HSE06 run on oxygen interstitial near the heterointerface of an amorphous SiO2 film on amorphous InGaZnO4, 1.8 Å into the amorphous InGaZnO4 from interface 1, bonded to 1 In + 1 Si + 1 Zn at charge +2, bonded to 1 In + 1 Si + 1 Zn at charge -2, Fermi level at the VBM of amorphous InGaZnO4, against O2 molecules (remark: one site in one model; includes a wider rearrangement of the stack; the defect moves or rebonds away from this site; not converged with the cell's size; its depth differs with its charge; not checked against measurements) finished: E^f (q = -2) = 4.66 eV
r²SCAN+rVV10 run on single Au adatom on 1.5% biaxially tensile-strained Ta(110) (remark: this method missed its lab check on metal adatoms) finished: adsorption energy relative to the free atom (negative = bound) = -4.773 eV
r2SCAN run on a-InGaZnO (In:Ga:Zn = 10:1:1), O atom (bonded to 3 In and 1 Zn; 3.68 Å from the defect) at interstitial H (charge +1; as a hydroxyl; nearest metals In at 2.8 Å, Zn at 2.8 Å, In at 2.9 Å, Ga at 3.4 Å and In at 3.7 Å) (remark: not checked against measurements; a learned potential made the glass; includes a lasting rearrangement of the glass; without the cell's charged background, about 0.2 eV higher per unit of positive charge; with the core hole its sign may differ) finished: ΔE_B(O 1s, initial state) with respect to the pristine-film O average = 0.63 eV, ΔE_B(O 1s, initial state) with respect to the same site in the defect-free cell = -0.15 eV
HSE06 run on diamond cubic Si (Fd-3m), Sn on Si's site next to Zn on Si's site, in its lowest form at each charge finished: relaxation volume in charge state -2 with the Fermi level at the valence band maximum = 13.4 Å^3, relaxation volume in charge state -2 with the Fermi level at the conduction band minimum = 19.1 Å^3, slope of defect formation energy vs. (001) biaxial tensile strain, charge state -2, Fermi level at VBM = -103 meV/%, dE_f/dε for uniaxial stress ∥ [110] (ε > 0 in tension, q = -2, E_F = E_VBM, min. over orientations) = -52 meV/%, max. dE_f/dε over orientations (uniaxial stress ∥ [110], tensile ε > 0, q = -2, E_F = E_VBM) = -44 meV/%
HSE06 run on baddeleyite-type HfO2, W-H pair (W_{Hf}–H_{i}), charge 0, spin 1/2, about C1 symmetry, nucleus: W with 1 H at 1.64 Å and 7 O at 2.01 to 2.23 Å, part of the defect and with the most spin (remark: transition-metal guests' couplings missed their lab check; much of the isotropic part may be the PAW potential's error; the PAW potential made test molecules' isotropic parts too large; the orbital term is left out, and may be large; the isotropic part lacks core polarization; in a test radical the isotropic part was over 25% off the all-electron value) finished: isotropic component of the ¹⁸³W hyperfine interaction = -214 MHz
PBEsol run on isolated Cu adatom on Ag(100) (remark: the same calculation in r2SCAN+rVV10 missed its lab check on metal adatoms) finished: adsorption energy relative to the free atom (negative = bound) = -3.053 eV
LAK on r²SCAN geometries run on anatase TiO2 (I41/amd) with Sb on 1.56% of the Ti sites (4.6×10²⁰ cm⁻³), periodic array of neutral dopants, at the undoped r2SCAN lattice, no spin-orbit coupling (remark: not checked against measurements) finished: E_F − E_C = 0.200 eV
HSE06 run on beta-Ga2O3, vacancy-H pair (V_{Ga}–H_{i}), on the Ga site with 4 O neighbours at a mean 1.84 Å, net spin 1 μB at charge -1 and 0 μB at charge -2, in a metastable form at charge -2 (remark: such values missed their lab check) finished: ΔE_rel at q = -1, initial geometry q = -2 = 1.23 eV, S_HR in charge state -1, from the geometry of charge state -2 = 30, effective phonon frequency ħΩ for charge state -1 in the -1/-2 configuration coordinate diagram = 36 meV, ΔE_rel at q = -2, initial geometry q = -1 = 1.31 eV, S_HR in charge state -2, from the geometry of charge state -1 = 29, effective phonon frequency ħΩ for charge state -2 in the -1/-2 configuration coordinate diagram = 40 meV
HISS run on vacant O site near the interface of the HfO2/SiO2 stack on the (110) face of Si, 0.1 Å into the amorphous HfO2 from interface 2, the first interface of SiO2 with HfO2, at a site bonded to 2 Hf + 1 Si, Fermi level at the VBM of Si, against O2 molecules (remark: one site in one model; a nearby site is lower; a lower state of another sort isn't counted; a lower structure may be missing; not checked against measurements) finished: E^f (q = +2) = 5.07 eV
DD-PBE0 on HSE06 geometries run on alpha-quartz SiO2 (P3221), B on Si's site next to interstitial Li, charge +1, spin 1/2, about C1 symmetry, nucleus: O with 2 Si at 1.60 to 1.63 Å, 2.51 Å from the atom with the most spin finished: ¹⁷O Fermi contact term = -6.55 MHz, uniaxial hyperfine constant b of the oxygen-17 nucleus (A∥ = a + 2b) = -9.44 MHz, oxygen-17 quadrupole coupling constant (QCC) = -5.47 MHz, local spin population from Voronoi analysis = 0.046 electrons
harmonic transition-state theory on optB88-vdW//rev-vdW-DF2 run on scission of surface-bound Al(CH3)3 into surface-bound Al(CH3)2 and CH3 on Ru(10-15) predosed with Al to 5.9 atoms/nm², 1.35 nm² cell (remark: the same calculation in rev-vdW-DF2 missed its lab check on clean surfaces' barriers; an adsorbed state may be short-lived; it may split as it lands; no saddle, as the path falls straight to the products; may be too fast, as any rise to the separated fragments isn't counted; further bonds break past the saddle) finished: 200 °C forward rate constant, log10(k/s⁻¹) = 11.3, 300 °C forward rate constant, log10(k/s⁻¹) = 11.6, 400 °C forward rate constant, log10(k/s⁻¹) = 11.8
harmonic transition-state theory on RPBE//rev-vdW-DF2 run on the reaction CH2CC* → CH2* + C2* on Al-terminated Ni2Al3(10-11) finished: 200 °C forward rate constant, log10(k/s⁻¹) = 0.3, 300 °C forward rate constant, log10(k/s⁻¹) = 2.6, 400 °C forward rate constant, log10(k/s⁻¹) = 4.2, log10 of the reverse rate constant in s⁻¹ at 300 °C, per site at unit coverages = 3.3
PBEsol on r²SCAN geometries run on AlN2Ti (I41/amd), substitutional Be on the N site (Be_{N}), an ordered alloy (remark: not checked against measurements) finished: defect formation energy of dissolved Be, chemical potentials set by bulk Be and N2 = 6.89 eV
r²SCAN ΔSCF on r²SCAN+rVV10 geometries run on (100) surface of Si0.5Ge0.5 with each dimer capped by OH at silicon and H at germanium, the groups alternating sides along the row, surface Si atom (bonded to O, Si and Ge, and to C of the adsorbate; 1.5 Å below the adsorbate-free surface's top heavy atom) beside reacted hexafluorobutadiene (inserted into a surface Ge-Si bond), coverage 0.82 per nm² (remark: its lab check passed, but had no case like this; one random arrangement of the alloy; other products may be lower) finished: Si 2p3/2 BE (vs. E_vac of the adsorbate-free surface, one-point calibration to experiment) = 104.93 eV, Si 2p3/2 binding energy shift relative to the substrate peak = 1.29 eV, initial-state contribution to the Si 2p3/2 core-level shift relative to the substrate peak = 0.69 eV, final-state (screening) contribution to the Si 2p3/2 binding energy shift from the substrate line = 0.60 eV
r²SCAN+rVV10//rev-vdW-DF2 run on reaction Co(tmeda)Cl2* + Si* → Co(tmeda)Cl* + SiCl* on Si-terminated CoSi2(111), tmeda: tetramethylethylenediamine (remark: this method puts whole depositions too far uphill) finished: energy of reaction with all species adsorbed separately = -0.49 eV
HSE06-D3(BJ)//r²SCAN+rVV10 run on FeF3(01-12) surface at its five-coordinated site, reaction Fe* + 3 F* + Hacac(g) → Fe vacancy + FeF2(acac)(g) + HF(g) at a top Fe atom (originally bonded to 5 F), 1.33 nm² cell (remark: r2SCAN+rVV10 missed its lab check on which materials etch) finished: overall reaction energy, normalized per atom removed = 3.36 eV
optB88-vdW on rev-vdW-DF2 geometries run on bare Al(111) surface, ordered monolayer of the phosphonic acid C18H39O3P (R-PO(OH)2 → RPO3H* + ½ H2, R = octadecyl) (remark: this kind of calculation missed its lab check) finished: most stable coverage by energy per molecule (among 3.63, 4.15 and 4.84) = 3.63 molecules/nm²
rev-vdW-DF2 run on single adatom of Hf on a one-layer-thick WSe2 sheet (remark: the same calculation in r2SCAN+rVV10 missed its lab check on barriers; the adatom is metastable, as it's lower once it enters or rearranges the surface) finished: adatom migration barrier for hopping in the most favorable direction = 0.660 eV
HISS run on tetragonal O3SrTi, substitutional Mn on the Ti site (Mn_{Ti}), net spin 3 μB at charge 0 and 4 μB at charge -1 (remark: the carrier changes its orbital on the way; depends on the cell's size; may include a distortion of the host itself; from an extrapolated curve; such barriers missed their lab check, and real ones can be far lower) finished: height of the crossing point above the initial-state minimum in the configuration coordinate diagram, electron capture at q = 0 = 0.01 eV
G0W0@ωB97X-D3(BJ)//ωB97X-D3(BJ) run on gaseous MnCp(NH2), name: amido(cyclopentadienyl)manganese (remark: not checked against measurements) finished: vertical ionization energy from occupied level 13 (counted from the HOMO, degenerate levels as one) = 13.5 eV, vertical ionization energy from occupied level 14 (counted from the HOMO, degenerate levels as one) = 13.8 eV, vertical ionization energy from occupied level 15 (counted from the HOMO, degenerate levels as one) = 13.9 eV, vertical ionization energy from occupied level 16 (counted from the HOMO, degenerate levels as one) = 13.9 eV, vertical ionization energy from occupied level 17 (counted from the HOMO, degenerate levels as one) = 15.1 eV, vertical ionization energy from occupied level 18 (counted from the HOMO, degenerate levels as one) = 15.3 eV
PBEsol run on perovskite-type SrHfO3 incorporating 1 In on the Hf sublattice and 1 H in the interstices per 8 formula units, lowest arrangement found, stress-free, space group P1, pseudocubic axes a ≤ b ≤ c, single domain at 0 K and fixed strain (remark: not checked against measurements) finished: dielectric constant along c between fields of ±1 MV/cm = 31.9, change in c-axis polarization from 0 to 1 MV/cm = 2.74 μC/cm2, energy storage density at 1 MV/cm along c = 1.37 J/cm³
r²SCAN+rVV10 run on Ca/Ta co-doped tetragonal Hf0.5Zr0.5O2 (P42/nmc) with 6.25% Ca and 12.5% Ta on the cation sites, stress-free, one quasi-random Hf13Zr13Ta4Ca2O64 cell (remark: this method missed its lab check; the tetragonal cell is distorted, and is tetragonal only on average; linear only in small fields) finished: direction-averaged clamped-strain static permittivity = 38.2, lowest eigenvalue of the clamped static dielectric tensor = 18.2, intermediate principal component of the static permittivity tensor (clamped) = 47.4, highest principal static relative permittivity at constant strain = 49.1
r²SCAN on HSE06 geometries run on corundum (Al2O3), La-Cu pair (La_{Al}–Cu_{i}), charge 0, spin 1/2, about C1 symmetry (remark: this charge is never the stable one) finished: integrated spin density summed over all Al sites = 0.21 electrons, integrated spin density summed over all Cu sites = 0.27 electrons, integrated spin density summed over all La sites = 0.10 electrons, integrated spin density summed over all O sites = 0.41 electrons
transition-state theory with Eckart tunneling on ωB97M-V//ωB97X-D3(BJ) run on gas-phase Cp protonolysis RuEtCp(CO)2 + CH3CH2OH → Ru(CH3CH2O)(C2H5)(CO)2 + CpH (remark: this method missed its lab check on rates) finished: log₁₀ of the rate coefficient in cm³ molecule⁻¹ s⁻¹ at 100 °C in the high-pressure limit = -34.3, log₁₀ of the rate coefficient in cm³ molecule⁻¹ s⁻¹ at 200 °C in the high-pressure limit = -30.2, log₁₀ of the rate coefficient in cm³ molecule⁻¹ s⁻¹ at 300 °C in the high-pressure limit = -27.6, log₁₀ of the rate coefficient in cm³ molecule⁻¹ s⁻¹ at 400 °C in the high-pressure limit = -25.7